r2SCAN meta-GGA predicts that a film of GdSi on SiGe(001) has an interface energy of 0.686 J/m². r2SCAN meta-GGA gives a film of RhSi on GaAs(001) an interface energy of 1.33 J/m². r2SCAN meta-GGA predicts that La on CdS(10-10) has an interface energy of -4.66 J/m². r2SCAN meta-GGA predicts that Mo3Si on Si(001) has an interface energy of 1.53 J/m². r2SCAN meta-GGA gives Pt on CdZnTe2(001) an interface energy of 0.349 J/m². r2SCAN meta-GGA gives a film of Er on GaSb(001) an interface energy of -2.34 J/m². r2SCAN meta-GGA gives a film of Bi on AlAs(110) an interface energy of 0.713 J/m². r2SCAN meta-GGA predicts that a film of HfSi$_{2}$ on ZnS(110) has an interface energy of 0.241 J/m². r2SCAN meta-GGA predicts that Er on InGaAs2(001) has an interface energy of -3.10 J/m². r2SCAN meta-GGA gives a film of HfSi$_{2}$ on BP(001) an interface energy of 1.16 J/m². r2SCAN meta-GGA gives a film of C$_{49}$-TiSi$_{2}$ on AlGaAs$_{2}$(110) an interface energy of 1.29 J/m². r2SCAN meta-GGA gives a film of PdGe on CdZnTe$_{2}$(110) an interface energy of 0.686 J/m². r2SCAN meta-GGA predicts that a film of MoSi$_{2}$ on BP(110) has an interface energy of 2.18 J/m². r2SCAN meta-GGA predicts that HfC on GaP(001) has an interface energy of 0.826 J/m². r2SCAN meta-GGA gives a film of ScSi on InP(001) an interface energy of -1.20 J/m². r2SCAN meta-GGA gives a film of Ru on InAs(110) an interface energy of 1.20 J/m². r2SCAN meta-GGA gives a film of NbC on Si(001) an interface energy of 1.00 J/m². r2SCAN meta-GGA gives TiGe2 on CdS(000-1) an interface energy of 0.275 J/m². r2SCAN meta-GGA gives a film of TaSi$_{2}$ on CdS(000$\bar{1}$) an interface energy of 1.59 J/m². r2SCAN meta-GGA gives a film of Cr$_{3}$Si on GaP(001) an interface energy of 1.30 J/m². r2SCAN meta-GGA predicts that a film of Nb$_{3}$Ge on Ge(111) has an interface energy of 0.636 J/m². r2SCAN meta-GGA predicts that a film of WSi$_{2}$ on GaP(110) has an interface energy of 1.72 J/m². r2SCAN meta-GGA gives a film of Nb on CdZnTe$_{2}$(110) an interface energy of 0.714 J/m². r2SCAN meta-GGA predicts that Na on InP(110) has an interface energy of -0.598 J/m². r2SCAN meta-GGA gives CoSi2 on InGaAs2(110) an interface energy of 1.49 J/m². r2SCAN meta-GGA gives a film of Tl on CdTe(001) an interface energy of 0.188 J/m². r2SCAN meta-GGA predicts that HfC on BeTe(001) has an interface energy of 0.882 J/m². r2SCAN meta-GGA predicts that a film of HfB$_{2}$ on GaAs(110) has an interface energy of 1.74 J/m². r2SCAN meta-GGA predicts that Ni on BP(001) has an interface energy of 1.14 J/m². r2SCAN meta-GGA gives a film of Ag on InAs(001) an interface energy of 0.715 J/m². r2SCAN meta-GGA gives a film of Ca$_{5}$Si$_{3}$ on SiGe(001) an interface energy of 0.00135 J/m². r2SCAN meta-GGA predicts that a film of Nb on BeTe(001) has an interface energy of 0.764 J/m².